thermal ALD of Ru on Ru(10-11) from Ru(Me-amd)2(CO)2, then O3, then H2, doses: 10 Pa for 2 s then 100 Pa for 10 s then 100 Pa for 10 s, with 5 s purges, Me-amd: N,N'-dimethylacetamidinate by a mean-field microkinetic model on optB88-vdW//rev-vdW-DF2 (worse than guessing on published processes) (remark: this model missed its lab check; the precursor already loosens a ligand as it lands; the model has no sink for the precursor's carbon, so any that stays limits growth; no sign that the precursor is stable; saturation is unsure, as dense layers rebuild the surface) => maximum deposition temperature within the ALD window, scanned from 50 to 400 °C 400 °C